Computed values

Compound	Space group	Case	Functional	Tensile surface stress τ averaged over in-plane directions [N/m]
LaMgNiSn2	P4/nmm	(100) surface, ending in LaMgNiSn2 over LaMgNiSn2	r²SCAN	0.9
Sn<sub>7</sub>Ir<sub>3</sub>	Im-3m	(211) facet, terminated by half a plane of Sn, with 2 Sn beneath	r²SCAN	1.4
Ti3TaAl2	P-3m1	(11-20) surface, ending in Ti3TaAl2 over Ti3TaAl2	r²SCAN	1.5
CoC<sub>4</sub>N<sub>2</sub>H<sub>4</sub>Cl<sub>2</sub>	Cmmm	(021) facet, terminated by 0.5 Cl (out of C<sub>2</sub>Cl), with 2 H, C<sub>2</sub>Cl<sub>0.5</sub> (out of C<sub>2</sub>Cl) and CoN<sub>2</sub> beneath	r²SCAN+rVV10	0.2
CaSnAs<sub>2</sub>O<sub>8</sub>	C2/m	(001) facet, terminated by half a plane of Ca, with O beneath	r²SCAN	-0.2
bilayer calcium ruthenate	P2/c	(001) facet, terminated by O (out of CaO), with Ca (out of CaO), O, RuO, CaO, RuO, O, CaO, CaO and O beneath	r²SCAN	0.6
rock-salt neodymium bismuthide	-	(111) facet, terminated by half a plane of Bi, with Nd beneath	r²SCAN+rVV10	-0.1
Nb<sub>3</sub>B<sub>3</sub>C	Cmcm	(001) facet, Nb<sub>3</sub>B<sub>3</sub>C-terminated, with Nb<sub>3</sub>B<sub>3</sub>C beneath	r²SCAN	2.6
Zr<sub>2</sub>Sr<sub>3</sub>O<sub>7</sub>	I4/mmm	(110) facet, terminated by half a plane of O, with Sr<sub>3</sub>Zr<sub>2</sub>O<sub>3</sub> beneath	r²SCAN	1.4
Nb<sub>3</sub>Si<sub>2</sub>	P4/mbm	(110) facet, terminated by half a plane of Nb<sub>2</sub>Si<sub>2</sub>, with Si beneath	r²SCAN	2.7
PdUSb	P6<sub>3</sub>/mmc	(10-12) facet, PdSb-terminated, with 2 U beneath	r²SCAN	0.9
GdBaO<sub>2</sub>	R-3m	(01-12) facet, terminated by half a plane of BaGd, with O beneath	r²SCAN	0.3
Hg<sub>4</sub>Ni	Im-3m	(211) facet, terminated by half a plane of Hg, with NiHg<sub>2</sub> beneath	r²SCAN	0.6
NbZr<sub>4</sub>C<sub>4</sub>	I4/m	(101) facet, Zr-terminated, with C, Zr and C beneath	r²SCAN	0.7
Ge<sub>5</sub>Se<sub>6</sub>	C2/m	(10-1) facet, Ge<sub>5</sub>Se<sub>6</sub>-terminated, with Ge<sub>5</sub>Se<sub>6</sub> beneath	r²SCAN	0.1
NiRu2Ga3	Cmmm	(001) surface, ending in half a plane of Ga over NiRu2	r²SCAN	1.3
ThCr2Si2-type Pd<sub>2</sub>SrSb<sub>2</sub>	-	(001) facet, terminated by half a plane of Sr, with Sb beneath	r²SCAN	0.8
Ti<sub>4</sub>SiC<sub>2</sub>	Cmcm	(100) facet, Ti<sub>4</sub>SiC<sub>2</sub>-terminated, with Ti<sub>4</sub>SiC<sub>2</sub> beneath	r²SCAN	2.2
Al<sub>6</sub>Co<sub>5</sub>	Immm	(011) facet, Al-terminated, with Co and Al beneath	r²SCAN	0.8
Sc<sub>2</sub>SbTe	P4/mmm	(100) facet, terminated by half a plane of ScTe, with ScSb beneath	r²SCAN+rVV10	0.9
platinum pyrophosphate	P2<sub>1</sub>/c	(11-1) facet, O-terminated, with O (out of 3 O), O, P, PO<sub>2</sub>, O, 2 O (out of 3 O) and O beneath	r²SCAN	0.6
Al<sub>3</sub>VTi<sub>2</sub>	Cmmm	(010) facet, TiAl-terminated, with VAl beneath	r²SCAN	2.0
TiFeSi	Amm2	(011) surface, ending in Ti over Si	r²SCAN	2.3
NiYSi<sub>2</sub>	Cmcm	(131) facet, Ni-terminated, with Si beneath	r²SCAN	1.2